Simulation summary

With PET-OMat-S (machine-learned potential), we obtain for CaIr₂O₆ (P3̄1m) an atomic volume of 13 Å³/atom.